| Compound | Space group | System | Method | Remark | Result |
|---|---|---|---|---|---|
| bare Ru(0001) slab | - | reaction HfCp(NMe2)3 → C11H22HfN3* + H* (by C-H scission; HfCp(NMe2)3 = (cyclopentadienyl)tris(dimethylamido)hafnium) at a full inhibitor layer of pivalic acid (bound by tBuCOOH → C5H9O2* + ½ H2; 3.8 per nm²), less one molecule per cell,, 1.57 nm² supercell, gas pressure 10 Pa | transition-state theory on optB88-vdW//r²SCAN+rVV10 | not checked against measurements; an unconfirmed saddle; assumes that the H is carried off; the inhibitors move aside, over an unknown barrier; with estimated vibrations | log10 of the net turnover frequency in s⁻¹ at 150 °C, neglecting competing reactions -8.9; log10 of the net turnover frequency in s⁻¹ at 250 °C, neglecting competing reactions -8.5; log10 of the net turnover frequency in s⁻¹ at 350 °C, neglecting competing reactions -8.2 |
| a-InGaZnO4 (low density, 4.75 g/cc) | - | O atom (bonded to 2 In, 1 Ga and 1 Zn; 2.65 Å from the defect) at an O vacancy holding one H (charge -1; as H on metal; the missing O was bonded to 1 In, 1 Ga and 2 Zn; nearest metals Zn at 1.7 Å, Ga at 2.0 Å, Zn at 2.3 Å, In at 2.5 Å and Zn at 3.2 Å) | LAK on r²SCAN geometries | such values missed their lab check; a learned potential made the glass; it may ionize in a larger cell; metals trap two of the electrons, and in HSE06 such forms are almost never as stable as charge +1 | nuclear quadrupole coupling constant C_Q of ¹⁷O 2.43 MHz |
| O vacancy decorated with NH near the interface of amorphous Al2O3 on amorphous InGaZnO4 | - | 6.4 Å into the a-InGaZnO4 from interface 1 | TASK | one site in one model; the passivant doesn't stay bonded at the defect; includes a wider rearrangement of the stack; the same calculation in HSE06 missed its lab check | E(+4/0) − EV, with EV of amorphous InGaZnO4 1.07 eV |
| [Ni(NH3)4(H2O)2]²⁺(aq) + NH3(aq) ⇌ [Ni(NH3)5(H2O)]²⁺(aq) + H2O | - | - | PBE0-D3(BJ)/SMD//B3LYP-D4 with no outer waters | the same calculation in ωB97M-V/SMD missed its lab check; the method's mean absolute error on like measurements is 8.8 log units | log10 of the complex formation constant at 25 °C 3.7 |
| orthorhombic MgNiGe | Pnma, No. 62 | monocrystalline with (001) top facet, current flow in the plane of that facet and normal to [010], zero surface specularity | r²SCAN + a Boltzmann size-effect model | not checked against measurements; its bulk resistivity comes from a calculation that missed its lab check | 295 K resistivity of a square nanowire, 5 nm × 5 nm cross-section 80.1 micro-ohm cm; 295 K resistivity of a square nanowire, 10 nm × 10 nm cross-section 55.4 micro-ohm cm; 295 K resistivity of a square nanowire, 20 nm × 20 nm cross-section 42.8 micro-ohm cm |
| Zn(O2CH)2 → Zn(O2CH) + O2CH (gas phase) | - | - | r²SCAN-D4//ωB97X-D3(BJ) | not checked against measurements | bond dissociation energy D_0 4.18 eV |
| cubic Rh | Fm-3m, No. 225 | tensile axis ∥ [111], all other σij = 0 | r2SCAN | run without spin, though a magnetic state lies lower at the highest stress | elastic strain energy per atom under a tensile strain of 1% 2.0 meV/atom; elastic strain energy per atom under a tensile strain of 2.5% 12.0 meV/atom; elastic strain energy per atom under a tensile strain of 5% 45.1 meV/atom; elastic strain energy per atom under a tensile strain of 7.5% 94.6 meV/atom |
| clean Cu(111) compared with amorphous SiO2 with an OH density of 4.1 nm⁻² | - | initial uptake of HfI4 after the inhibitor trimethoxy(propyl)silane (100 Pa; a layer with a one-molecule gap in each cell wherever it stays), partial pressure of the precursor: 10 Pa | transition-state theory on r²SCAN+rVV10 (no better than guessing on published processes) | this method missed its lab check on sticking probabilities; first steps on ideal surfaces, not a film's selectivity; one patch of a glass that a learned potential made; the reference surface relaxed to a lower form; the slab has a lower form; this approach missed its lab check on selectivity; uptake on Cu(111) may be too high | log10 of the uptake rate ratio of Cu(111) to SiO2 at 150 °C 0.0; log10 of the uptake rate ratio of Cu(111) to SiO2 at 250 °C 0.0; log10 of the uptake rate ratio of Cu(111) to SiO2 at 350 °C 0.0 |
| an O vacancy near the interface of amorphous SiO2 on amorphous InGaZnO4 (model 2) | - | 1.7 Å into the amorphous SiO2 from interface 1, at a site bonded to 2 Si, Fermi level at the VBM of amorphous InGaZnO4, against O2 molecules | r2SCAN | one site in one model; not checked against measurements | ΔHf (q = 0) 5.93 eV |
| Mo(110) with adsorbed cyclo-CH(O)CHCHCHCH | - | - | rev-vdW-DF2 | this method missed its lab check | formation energy referenced to gas-phase H2O, CH4 and H2 3.32 eV |
| gas-phase reaction cyclo[C(CCH)CHCHCHCHCH] → cyclo[C(CCH)CHCHCCHCH] + H | - | - | a collision-limit estimate on CCSD(T)//PBE0-D3(BJ) with Lindemann falloff | not checked against measurements | log10 of the upper-bound first-order rate constant (s⁻¹) at 300 °C under 100 Pa of N2 -26.1 |
| ordered inverse spinel Zn2SnO4 | P4122, No. 91 | magnesium at an interstitial site | r2SCAN | the guest may have taken a host atom's site | nearest-neighbor Mg-O distance (charge state +2) 2.03 angstrom |
| a free-standing (110) film of 2 cation layers cut from non-polar orthorhombic (Pbcn) ZrO2 | - | indexed on a 5.0 × 5.6 × 5.2 Å cell, bare, held to its symmetry | LDA on r²SCAN+rVV10 geometries | not checked against measurements | energy of the uncleaved crystal above the bulk monoclinic phase (space group P21/c) 198.1 meV per cation |
| an isolated pair of neutral Ti and Co atoms | - | lowest electronic state found, spin-unrestricted | scalar-relativistic r²SCAN | - | ⟨S²⟩ at 0.5 Å 0.77; ⟨S²⟩ at 0.6 Å 0.76; ⟨S²⟩ at 0.7 Å 0.76; ⟨S²⟩ at 0.8 Å 0.77; ⟨S²⟩ at 0.9 Å 0.77; ⟨S²⟩ at 1 Å 0.77 |
| amorphous In-Zn mixed oxide with a molar In-to-Zn ratio of 1:3 | - | O atom (bonded to 1 In and 3 Zn at 1.96 to 2.13 Å) (the higher in coupling of 2 such), pristine, quenched model 4 | r²SCAN with semicore states | such values missed their lab check; a learned potential made the glass | nuclear quadrupole coupling constant C_Q of ¹⁷O 2.73 MHz |
| gaseous Mg(EtCp) | - | name: (ethylcyclopentadienyl)magnesium | ωB97X-D3(BJ) | - | zero-point energy EZP 3.838 eV |